With revTPSS, we obtain for Ir21B6Sn2 [Fm-3m] a density of states within about 0.4 eV of the Fermi level of 0.665 states/eV per atom.
With DFT (r2SCAN), we obtain for Zr3CN2 [P63/mmc] a density of states within about 0.4 eV of the Fermi level of 0.252 states/eV per atom and an energy relative to the P-6m2 order of -5.665 meV/atom.
Calculations on FePdTa3 [Cmme] with DFT (r2SCAN) yield a density of states within about 0.4 eV of the Fermi level of 0.810 states/eV per atom, a spin polarisation near the Fermi level of -14.68 % and a largest spin moment on one atom of 2.555 μB.
Calculations on Hf2NbS8Sn [P2/m] (uniaxially strained by -1% along [001]) with DFT (r2SCAN) yield a density of states within about 0.4 eV of the Fermi level of 0.266 states/eV per atom.
With optB86b-vdW, we obtain for GeIrV [P-42m] (keeping the TaIrGe lattice) a density of states within about 0.4 eV of the Fermi level of 0.534 states/eV per atom.
Calculations on Nb2V2Pt [Pm] (Pm order with 52% unlike pairs) with DFT (PBEsol) yield a density of states within about 0.4 eV of the Fermi level of 1.097 states/eV per atom and an energy relative to the P2/m order of -13.54 meV/atom.
With DFT (PBEsol), we obtain for Ge2Sc7Te2 [Imm2] (uniaxially strained by -0.75% along [001]) a density of states within about 0.4 eV of the Fermi level of 1.031 states/eV per atom, an energy relative to the unstrained cell of 0.478 meV/atom and a uniaxial stress, positive in tension of -0.699 GPa.
With DFT (r2SCAN), we obtain for AgO8W3 [C2/m] (keeping the Cr3AgO8 lattice) a density of states within about 0.4 eV of the Fermi level of 0.314 states/eV per atom.
Calculations on Au2MnPt9 [P4/mmm] (+0.75% equibiaxial strain in (100)) with DFT (PBEsol) yield a density of states within about 0.4 eV of the Fermi level of 0.986 states/eV per atom, a spin polarisation near the Fermi level of 7.99 %, a largest spin moment on one atom of 3.673 μB, an energy relative to the unstrained cell of 1.161 meV/atom and a mean in-plane stress, positive in tension of 1.665 GPa.
Calculations on NiAg2Cu3Sn6 [P3m1] with rSCAN yield a density of states within about 0.4 eV of the Fermi level of 0.362 states/eV per atom.
Calculations on C8CoFeLa6 [P-1] with DFT (r2SCAN) yield a density of states within about 0.4 eV of the Fermi level of 0.412 states/eV per atom.
With DFT (r2SCAN), we obtain for Nb7Rh6 [R-3m] a density of states within about 0.4 eV of the Fermi level of 0.851 states/eV per atom.
Calculations on Mo15Ti [Pm-3m] with MS-PBEl (remark: doubtful) yield a density of states within about 0.4 eV of the Fermi level of 0.511 states/eV per atom.
Calculations on As2Ga2NSb [P3m1] (keeping the Ga2AlNAs2 lattice) with r2SCAN+D4 yield a density of states within about 0.4 eV of the Fermi level of 0.356 states/eV per atom.
Calculations on AlCu5Ni6 [Immm] with DFT (r2SCAN) yield a density of states within about 0.4 eV of the Fermi level of 1.006 states/eV per atom.
Calculations on CaMgSi7Sr [P-4m2] with DFT (LDA) (remark: doubtful) yield a density of states within about 0.4 eV of the Fermi level of 0.316 states/eV per atom.